Simulation summary

crystal, theory, remark, result
Ni3Ge (110) on Ru (0001), r2SCAN+rVV10, -, work of separation per unit area 4.56 J/m²; smallest cross-interface atomic separation 2.36 Å; work function difference (film minus the substrate) -0.695 eV
"P21/c MoO2(010) on Fm-3m Al(100), fit 3", r2SCAN+rVV10, -, work of separation per unit area 2.56 J/m²; smallest cross-interface atomic separation 1.71 Å; work function difference (film minus the substrate) 1.83 eV
"KDyS2 (0001) on Si (110), fit 2", r2SCAN+rVV10, -, work of separation per unit area 0.349 J/m²; smallest cross-interface atomic separation 3.35 Å; interface dipole potential -3.02 eV
NbTe4 (100) on Ho (10-10), r2SCAN+rVV10, -, work of separation per unit area 3.29 J/m²; smallest cross-interface atomic separation 2.84 Å; work function difference (film minus the substrate) 1.28 eV
"tetragonal BaTiO3 (110) on B (11-20), fit 2", r2SCAN+rVV10, -, work of separation per unit area 2.14 J/m²; smallest cross-interface atomic separation 1.41 Å; interface dipole potential -1.03 eV
YbPd (110) on AlF3 (10-14), r2SCAN+rVV10, this method failed a lab check: work of separation, work of separation per unit area 1.46 J/m²
PdS (001) on SnTe (100), r2SCAN+rVV10, -, work of separation per unit area 1.21 J/m²; smallest cross-interface atomic separation 2.56 Å; interface dipole potential 0.797 eV
RbCl (100) on Ba4As2O (001), r2SCAN+rVV10, -, work of separation per unit area 0.295 J/m²; smallest cross-interface atomic separation 3.21 Å; interface dipole potential -0.489 eV